- Li7PaO6 (P1): DFT-r2SCAN effective hole mass 14° away from the [11−1] direction 1.1 m₀, effective hole mass 18° away from the [1−1−1] direction 6.1 m₀, effective hole mass 25° away from the [1−11] direction 6.9 m₀
- NaGaSeS (I212121): r2SCAN+rVV10 mh* (∥ c) 0.41 m₀, hole mass along the a-axis 1.1 m₀, hole effective mass along the b axis 1.2 m₀
- MgGaAlTeSe3 (P1): r2SCAN+rVV10 effective hole mass 2° away from the [11−1] direction 0.61 m₀, effective hole mass 13° away from the [111] direction 1.9 m₀, effective hole mass 6° away from the [1−10] direction 6.2 m₀
- CsNaSn2Br6 (R3): r2SCAN+rVV10 in-plane (ab) hole effective mass 0.37 m₀, mh* (∥ c) 0.33 m₀
- NaLa2PaS6 (R3): r2SCAN+rVV10 in-plane (ab) hole effective mass 5.5 m₀, mh* (∥ c) 6.1 m₀
- SrUO3 (Pnma): r2SCAN+U mh* (∥ c) 2.6 m₀, hole effective mass along the b axis 3.6 m₀, hole mass along the a-axis 3.8 m₀
- Li8Bi2Po (Immm): DFT-r2SCAN hole mass along the a-axis 0.17 m₀, hole effective mass along the b axis 0.63 m₀, mh* (∥ c) 23 m₀
- ZnAlVO4 (Imma): r2SCAN+U hole effective mass along the b axis 6.9 m₀, hole mass along the a-axis 7.4 m₀
- C8H11N5 (P-1): r2SCAN+rVV10 effective hole mass 16° away from the [10−1] direction 13 m₀, effective hole mass 12° away from the [101] direction 36 m₀
- PaGeO4Br (C2/m): DFT-r2SCAN mh* (∥ c) 0.36 m₀
- Cd2OS (Cmc21): DFT-r2SCAN hole mass along the a-axis 0.29 m₀, hole effective mass along the b axis 3.2 m₀, mh* (∥ c) 11 m₀
- Na3PdRh3S8 (R-3m): DFT-r2SCAN in-plane (ab) hole effective mass 2.0 m₀, mh* (∥ c) 1.9 m₀
- Na2MnSnSe4 (I-4): r2SCAN+rVV10 in-plane (ab) hole effective mass 5.8 m₀, mh* (∥ c) 3.2 m₀
- CsCaAsS4 (P21/m): r2SCAN+rVV10 hole effective mass along the b axis 0.66 m₀, hole mass along the a-axis 10 m₀
- CeYCl5 (P21/m): r2SCAN+U hole mass 2° off the a-axis 3.5 m₀, hole effective mass along the b axis 6.3 m₀, hole effective mass at 2° from the normal to the ab plane 20 m₀
- Na3Fe5O9 (C2/c): r2SCAN+U hole mass 6° off the a-axis 8.9 m₀, hole effective mass along the b axis 11 m₀, hole effective mass at 6° from the normal to the ab plane 19 m₀
- HgMnPoO6 (P312): DFT-r2SCAN in-plane (ab) hole effective mass 2.2 m₀, mh* (∥ c) 1.0 m₀
- C28H36O2S4Si2 (P-1): r2SCAN+rVV10 hole mass along the a-axis 0.20 m₀
- LuSCl (Pmmn): r2SCAN+rVV10 hole mass along the a-axis 0.55 m₀, hole effective mass along the b axis 0.59 m₀
- Y2NiTiO6 (R3): r2SCAN+U in-plane (ab) hole effective mass 8.1 m₀, mh* (∥ c) 7.4 m₀
- La4O4Se3 (Amm2): DFT-r2SCAN hole mass along the a-axis 0.16 m₀, hole effective mass along the b axis 9.1 m₀, mh* (∥ c) 23 m₀
- Ba2MgIn2P4 (C2/m): r2SCAN+rVV10 effective hole mass along a direction tilted 3° from the c axis 0.24 m₀, hole effective mass along the b axis 4.4 m₀, mh at 3° to the (100) plane normal 5.8 m₀
- SmDyCF2 (P3m1): DFT-r2SCAN in-plane (ab) hole effective mass 1.8 m₀, mh* (∥ c) 12 m₀
- Rb2CuCoF6 (Cmmm): r2SCAN+U hole effective mass along the b axis 4.9 m₀, mh* (∥ c) 5.5 m₀, hole mass along the a-axis 38 m₀
- Cd2ZnSe2S (Cmc21): r2SCAN+rVV10 hole mass along the a-axis 0.57 m₀, hole effective mass along the b axis 1.0 m₀, mh* (∥ c) 1.5 m₀
- Cs2RbAu3 (P4/mmm): DFT-r2SCAN in-plane (ab) hole effective mass 0.23 m₀, mh* (∥ c) 0.21 m₀
- BaCoN (Pnma): DFT-r2SCAN hole effective mass along the b axis 7.3 m₀, mh* (∥ c) 11 m₀, hole mass along the a-axis 25 m₀
- Na3TeCl7 (Cm): r2SCAN+rVV10 effective hole mass 23° away from the [10−1] direction 2.5 m₀, hole effective mass along the b axis 8.3 m₀, effective hole mass 3° away from the [101] direction 9.0 m₀
- C14H9BrOS (P21): r2SCAN+rVV10 hole effective mass along the b axis 4.0 m₀, effective hole mass along a direction tilted 3° from the c axis 26 m₀
- Y3CmV4O16 (C222): DFT-r2SCAN hole mass along the a-axis 5.2 m₀, hole effective mass along the b axis 42 m₀
- SrSn3Te4 (P4/mmm): r2SCAN+rVV10 in-plane (ab) hole effective mass 0.057 m₀, mh* (∥ c) 0.072 m₀
- AgNpBr6 (C2/m): r2SCAN+rVV10 effective hole mass 4° away from the [101] direction 0.88 m₀, hole effective mass along the b axis 2.4 m₀, effective hole mass 4° away from the [10−1] direction 4.8 m₀